Computed values

Compound  Space group  Case  Theory  Result
CSi9  I-4, tetragonal  strained +1.5% in shear between [100] and [001]  r2SCAN meta-GGA  mean nearest-neighbor separation 2.133 Å; distance from silicon to the closest atom in its first coordination shell 1.937 Å; maximum first-shell bond length around silicon 2.370 Å
B32 lithium aluminide  -  -  PET-OMat-S (machine-learned potential)  lowest Γ-point phonon frequency excluding acoustic modes (imaginary reported as negative) 266.7 cm⁻¹